First-principles data

the reaction NH3* + O* → NH2* + OH* on Si/Ti-terminated Ti5Si3(0001) was studied in harmonic transition-state theory on rev-vdW-DF2 (remark: this method missed its lab check on barriers; the program warned about an electronic state; an adsorbed atom has sunk below the surface), where its base-10 logarithm of the per-site forward rate constant in s⁻¹ at 200 °C and unit coverages equals -7.0, its base-10 logarithm of the per-site forward rate constant in s⁻¹ at 300 °C and unit coverages equals -3.6 and its base-10 logarithm of the per-site forward rate constant in s⁻¹ at 400 °C and unit coverages equals -1.2.
the MoCl5* → MoCl4* + Cl* step on Si-terminated t-MoSi2(112) at a N(CH3)2 precoverage of 3.2 nm⁻² (1.24 nm² cell) was studied in r2SCAN+rVV10//rev-vdW-DF2 (remark: the same calculation in rev-vdW-DF2 missed its lab check on clean surfaces' barriers), where its E_TS − E_IS, with the adsorbed reactant as initial state equals 0.59 eV, its apparent activation barrier, referenced to the gas-phase reactant equals -2.18 eV and its ΔE_a,app (covered − clean), with gas-phase reference states equals 1.61 eV.
An O atom (of a hydroxyl; neighbours Zn at 2.00 Å (which has 4 O), In at 2.32 Å (6 O), In at 2.46 Å (6 O); H at 0.969 Å; 0.97 Å from the defect) at an O vacancy holding two H (charge +2; as one H on metal and a hydroxyl; the missing O was bonded to 1 In and 2 Zn; nearest metals Zn at 1.7 Å, In at 2.1 Å, Zn at 2.5 Å, In at 3.4 Å and In at 3.5 Å) in a-InZnO (In:Zn = 2:1) was studied in r2SCAN (remark: not checked against measurements; a learned potential made the glass; without the cell's charged background, about 0.2 eV higher per unit of positive charge; with the core hole its sign may differ), where its initial-state O 1s binding energy relative to the average for oxygen in the defect-free film equals 1.30 eV and its O 1s BE shift (initial state only, same atom, defective minus pristine) equals 1.69 eV.
interstitial zinc near the interface between amorphous Al2O3 and the underlying amorphous InGa3Zn2O8 (5.8 Å into the amorphous InGa3Zn2O8 from interface 1, bonded to 3 O at charge +2) was studied in HISS (remark: one site in one model; shallow levels aren't counted), where its stable charge state q for any E_F in the a-InGa3Zn2O8 gap equals 2 e.
Within optB86b-vdW, monolayer GaSe-type AlSe on a polar monolayer of CuInP2Se6 (√3×√3 on 1×1 cells, rotated by 30°, the polar layer strained to fit, the polar layer's dipole away from GaSe-type AlSe, which lies on its side without the Cu) (remark: not checked against measurements; sensitive to the choice of valence shells) is found to have a binding energy per area between adjacent layers of 19.54 meV/Å² and a d_int (distance between the layers' facing atomic planes) of 3.250 angstrom.
A H–C defect pair (H(i)–C(P)) in cubic InP (F-43m) (charge 0, atom: P with 4 In at 2.50 to 2.59 Å, 3.6 Å from the defect) was studied in PBEsol ΔSCF on r2SCAN geometries (remark: such values missed their lab check, which had only other elements; one k-point can split like atoms by about 0.3 eV), where its E_B(P 2p) − E_B(P 2p, perfect crystal) equals 0.18 eV.
a slab model of the tetragonal ZrO2 (101) surface (P42/nmc, free-standing, 6 cation layers) (indexed on a 3.6 × 3.6 × 5.2 Å cell, with 2 H2O taken up on each face per 45 Å² cell) was studied in one-shot HSE06 on r2SCAN+rVV10 orbitals and geometries (remark: not checked against measurements; sensitive to the arrangement of H; the k-mesh can miss a band edge), where its mean ionization potential (IP) of the top and bottom surfaces equals 7.69 eV, its E_ea averaged over the two sides equals 1.78 eV and its theoretical band gap (counting any surface states) equals 5.9 eV.
Within r2SCAN+rVV10, the reaction O-SiMe2Cl* + NH3 → O-SiMe2(NH2)* + HCl (co-reactant's ligand exchange; following O-H* + SiMe2Cl2 → O-SiMe2Cl* + HCl; the grafted Si is bonded to one O of the surface) on (101) surface of α-cristobalite SiO2 with 4.9 Q³ silanols per nm² (1.63 nm² cell) (remark: not checked against measurements) is found to have an E_ads before reaction (negative = bound) of -0.69 eV, a reaction energy from separated reactants to separated products of 0.34 eV, a reaction energy ΔE at the best site sampled, with reactants and products at infinite separation of 0.26 eV, a reaction energy from isolated reactants to adsorbed products (before desorption) of -0.19 eV and an energy required to desorb the gaseous product of 0.53 eV.
Within r2SCAN with semicore states, an O atom (bonded to 4 Zn at 1.93 to 2.07 Å) (the lower in coupling of 2 such) in amorphous In-Zn oxide (In:Zn = 1:3) (defect-free, quenched sample 5) (remark: such values missed their lab check; a learned potential made the glass) is found to have a ¹⁷O quadrupole coupling constant (C_Q) of -1.74 MHz.
Within binary-encounter-Bethe (BEB) theory on G0W0 levels//ωB97X-D3(BJ), gaseous FeBr(CO)2 (name: bromodicarbonyliron) (remark: not checked against measurements; a ground state's spin is unsure) is found to have a 50 eV total electron ionisation (EI) cross-section of 12.8 Å², a 70 eV total electron ionisation (EI) cross-section of 13.9 Å², a 100 eV total electron ionisation (EI) cross-section of 13.9 Å², a 200 eV total electron ionisation (EI) cross-section of 11.7 Å², a 500 eV total electron ionisation (EI) cross-section of 7.36 Å² and a 1000 eV total electron ionisation (EI) cross-section of 4.60 Å².
Within DD-r2SCAN, a S atom occupying an O lattice site (S(O)) in β-Ga2O3 (on the O site with 3 Ga neighbours at a mean 1.91 Å, net spin 1 μB at charge +3 and 0 μB at charge +2) (remark: one charge is never the lowest (negative U); the host also self-traps holes; such barriers missed their lab check, and real ones can be far lower) is found to have a classical h⁺ capture barrier (CCD curve crossing, q_initial = +2) of 0.00 eV and a Marcus barrier for valence-band hole capture by the +2 charge state of 0.00 eV.
Within rev-vdW-DF2, HCl adsorbed on Al/Ru-terminated RuAl(110) (remark: this method missed its lab check on binding energies) is found to have a ΔG_ads (harmonic approximation, 200 °C, 10 Pa) of 0.59 eV, a ΔG_ads (harmonic approximation, 300 °C, 10 Pa) of 0.78 eV and a ΔG_ads (harmonic approximation, 400 °C, 10 Pa) of 0.98 eV.
Within r2SCAN, the Zr–vacancy pair moving on the Ta sublattice in theta-TaN (P-6m2) (path: the lowest for long-range travel) (remark: a rival form or path lies close; not checked against measurements) is found to have a pressure derivative of the migration barrier, dE_m/dP of 3.1 Å3, a ∂E_m/∂ε_biax in the (001) plane, tensile strain positive of -207 meV/%, a minimum strain derivative of the migration barrier over orientations, uniaxial stress along [100] (tensile strain positive) of -137 meV/% and a highest change in migration barrier per unit tensile strain over all orientations, uniaxial stress along [100] of 40 meV/%.
A La–Al defect pair (La(Zr)–Al(Hf)) in ordered Hf0.5Zr0.5O2 (Pc) (polar orthorhombic phase, Hf and Zr in alternate (001) planes, charge -1, spin 1/2, about C1 symmetry, nucleus: Hf with 7 O at 2.02 to 2.35 Å, 3.65 Å from the atom with the most spin) was studied in HSE06 (remark: this charge is never the stable one), where its net unpaired spin inside the atomic Voronoi polyhedron equals -0.001 electrons and its atomic d spin population ρ_d (PAW sphere) equals -0.002 electrons.
Interstitial P (P(i)) in cubic RhAl (Pm-3m) (most stable site, P next to 2 Al and 4 Rh, P taken from P2 gas) was studied in PBEsol on rescaled r2SCAN geometries (remark: not checked against measurements; the small cell strains the interstitial, raising its energy), where its solution energy without ZPE correction equals 4.32 eV and its solution energy including r2SCAN zero-point energy equals 4.38 eV.
The reaction O-ZnEt* + H2O → O-Zn(OH)* + C2H6 (co-reactant's ligand exchange; following O-H* + ZnEt2 → O-ZnEt* + C2H6; the grafted Zn is bonded to one O and one OH of the surface) on hydroxylated monoclinic HfO2(-111) with 2.3 terminal and 2.3 bridging OH/nm² (1.31 nm² cell) was studied in r2SCAN+rVV10, where its net charge of the reacting Zn atom from Bader analysis of the transition state equals 1.24 e, its net charge of the reacting C atom from Bader analysis of the transition state equals -0.38 e, its net charge of the reacting O atom from Bader analysis of the transition state equals -1.24 e and its net charge of the reacting H atom from Bader analysis of the transition state equals 0.43 e.
The band of the scissor of NH2 bonded to Hf and Si (one mode per cell) at the reacting site before the step N-Hf(NH2)(NMe2)2* + NH3 → N-Hf(NH2)2(NMe2)* + HNMe2 (earlier: Hf(NMe2)4 binds at N-H and loses NMe2 as HNMe2, then NH3 replaces the grafted group's NMe2 with NH2, releasing HNMe2) on NH2/NH-terminated β-Si3N4(0001) (6.0 NH2 nm⁻², 6.0 NH nm⁻²) (1.5 nm² cell) was studied in r2SCAN+rVV10 (remark: not checked against measurements), where its infrared band strength per cell for out-of-plane polarisation equals 4.3 km/mol.
An added F atom (bonded to 1 Si at 1.68 Å and 1 Ga at 2.12 Å with an angle of 118°; 1.0 Å into the amorphous SiO2 from the interface at the Ga face (0001) of GaN) at an O vacancy with added F (charge +1; 1.0 Å into the amorphous SiO2 from the interface at the Ga face (0001) of GaN) in a stack of SiO2 on the polar faces of GaN was studied in HSE06 ΔSCF (remark: atoms' shifts narrowly missed their lab check; one small model of the interface), where its F 1s line position on the binding-energy scale (GaN VBM at zero, calibrated to one measured line) equals 685.15 eV.
oxygen interstitial defect in amorphous In-Ga-Zn oxide of metal composition In:Ga:Zn = 2:1:3 (at a site where it rests at charge 0 as a peroxide ion, with O bonded to Zn at 1.98 Å, Zn at 2.06 Å, Zn at 2.07 Å, and O bonded to Zn at 1.92 Å, In at 2.20 Å) was studied in r2SCAN (remark: a learned potential made the glass; not checked against measurements, and a related check on crystals missed; a single hole may be bound too weakly; one site in one model), where its correlation energy U equals -0.27 eV.
Within r2SCAN+rVV10, an MFM capacitor at V = 0 (film: Pca21 Hf0.5Zr0.5O2 (001), both electrodes: Mo (110)) (8 cation planes thick, ordered alloy, bcc Mo strained to fit the film, abrupt single-domain model, polarization counted from cubic fluorite, with Mo in place of all the outermost cations and 1 O added for each outermost cation at its top interface, polarized away from the top interface, at the interface that the polarization points toward) (remark: not checked against measurements; the film became distorted at an interface; the film reconstructed here) is found to have a distance between the film's outermost cation plane and the first electrode plane of 2.61 angstrom, an out-of-plane buckling of the electrode's atomic layer adjacent to the film of 0.31 angstrom, an areal Bader charge density of the nearer half of the electrode of 0.56 e/nm², a ⟨q_Bader⟩ of the film's outermost O atoms of -1.26 e and a Δz_max of the film's O beyond its outermost cations of 1.10 angstrom.
Within rev-vdW-DF2, the decomposition of SiH3CH3* to SiH2CH3* + H* over silicon-terminated NbSi2(10-12) with preadsorbed iodine (5.2 atoms/nm²) (1.53 nm² cell) (remark: not checked against measurements; the surface itself rearranges; an adsorbed state may be short-lived; the layer rearranges into a higher form than its reference, and a lower one may exist) is found to have a reaction energy for separately adsorbed reactants and products of -0.50 eV.
Within PBEsol on rescaled r2SCAN geometries, interstitial I (I(i)) in cubic OsAl (Pm-3m) (most stable site, I takes a site of Al and pushes that atom out, I next to 8 Os and 7 Al, host Al displaced off the lattice sites, I taken from I2 gas) (remark: not checked against measurements; the lowest interstitial has a host atom off its site, which may take a high barrier to reach; the small cell strains the interstitial, raising its energy) is found to have a solution energy without ZPE correction of 9.66 eV and a solution energy including r2SCAN zero-point energy of 9.69 eV.
Within DD-r2SCAN, a Pt atom occupying a Mg lattice site (Pt(Mg)) in rock-salt MgO (net spin 2 μB at charge 0 and 1 μB at charge -1) (remark: such barriers missed their lab check, and real ones can be far lower) is found to have a Marcus barrier for electron capture in charge state 0 of 0.16 eV.
Within r2SCAN, N trapped at a vacancy of B in HfB2 (P6/mmm) (N next to 2 B) is found to have a N Bader charge of -1.96 e and a N Bader volume of 10.8 Å3.
An O atom (bonded to 1 In and 2 Zn; 3.01 Å from the defect) at two interstitial H from a split H2 (charge 0; as one H on metal and a hydroxyl; the metals nearest to either H are Zn at 1.6 Å, Ga at 2.4 Å, Zn at 2.5 Å, Ga at 2.6 Å and Zn at 2.7 Å) in low-density amorphous structure of InGaZnO4 at 5.53 grams per cubic centimetre was studied in r2SCAN (remark: such values missed their lab check; a learned potential made the glass), where its ¹⁷O quadrupole coupling constant (C_Q) equals 4.92 MHz and its asymmetry parameter of the nuclear quadrupole interaction equals 0.53.
The reaction Fe(acac)2* + F* → Fe vacancy + FeF(acac)2(g) at a top Fe atom (originally bonded to 5 F) on FeF3(01-12) at its fivefold site (1.33 nm² cell) was studied in HSE06-D3(BJ)//r2SCAN+rVV10 (remark: not checked against measurements; a state may be metastable; crowded by its periodic images), where its etch product desorption energy equals 3.44 eV.
Within ωB97M-V/SMD//B3LYP-D4, the attack of H3PO4 in water that splits the Ga–N bond of [Ga(OH)3–NH2]⁻ (an anionic cluster modeling GaN in an alkaline environment) (3 further explicit waters, etchant at 1 mol/L, a path on which the metal first binds the new group) (remark: this method missed its lab check; the metal has fewer neighbors than in many solids, so may react far more easily than its film; the metal may hold too few waters; ωB97M-V's barriers on metals are below measured ones) is found to have a log10 of the pseudo-first-order Eyring rate constant per bond in s⁻¹ at 25 °C and 1 mol/L etchant of 7.4.
Within PBEsol (partly with r2SCAN force constants) + T-matrix and Boltzmann transport, an Au atom occupying a Ga lattice site (Au(Ga)) in cubic GaAs (neutral, 2 unpaired electrons, 1e20 defects/cm³) (remark: the same calculation in r2SCAN missed its lab check; leaves out scattering by the defect's spin or reorientation; rough, as its electronic state depends on the k-points) is found to have a phonon thermal conductivity at 300 K with mean free paths limited to 20 nm by boundary scattering of 4.48 W/m-K, a phonon thermal conductivity at 300 K with mean free paths limited to 100 nm by boundary scattering of 7.68 W/m-K and a phonon thermal conductivity at 300 K with mean free paths limited to 1000 nm by boundary scattering of 11.3 W/m-K.
Within r2SCAN, an O atom (bonded to 3 Ga; 2.73 Å from the defect) at an O vacancy holding one H (charge +1; as H on metal; the missing O was bonded to 3 Ga; nearest metals Ga at 1.8 Å, Ga at 1.8 Å, Ga at 2.0 Å, Zn at 2.9 Å and Ga at 3.0 Å) in a-GaZnO (Ga:Zn = 5:1) (remark: such values missed their lab check; a learned potential made the glass) is found to have a ¹⁷O quadrupole coupling constant (C_Q) of 4.28 MHz and an asymmetry parameter of the nuclear quadrupole interaction of 0.58.
Within r2SCAN+rVV10, the etch step (*Si)2Si(OH)2 + OH(g) → (*Si)Si(OH)3 + *Si• (OH• breaking the Si-Si back bond; once the site has reacted with 1 H2O) on Si(111), with one H on each top Si atom (1.15 nm² cell) (remark: the path was followed in a higher electronic state) is found to have a product-state length of the new Si-O bond of 1.64 angstrom.
Within RPBE + dilute-defect thermodynamics, tetragonal Al3Hf (I4/mmm) (0.2 at.% excess Hf, D022 structure) (remark: the same calculation in r2SCAN missed its lab check on diffusion in compounds; a lower path may exist) is found to have an effective activation energy for Hf interstitial-mediated diffusion in the basal plane at 300 °C (formation + migration) of 2.55 eV.
An O atom (bonded to 1 In and 2 Ga; to 2 In and 2 Ga without the defect; 2.99 Å from the defect) at an O vacancy holding two H (charge 0; as two H on metals; the missing O was bonded to 2 In and 1 Ga; nearest metals In at 1.8 Å, Ga at 2.0 Å, In at 2.9 Å, Zn at 3.1 Å and In at 3.3 Å) in amorphous In-Ga-Zn oxide (In:Ga:Zn = 3:1:1) was studied in LAK on r2SCAN geometries (remark: such values missed their lab check; a learned potential made the glass; includes a lasting rearrangement of the glass), where its ¹⁷O quadrupole coupling constant (C_Q) equals 5.02 MHz.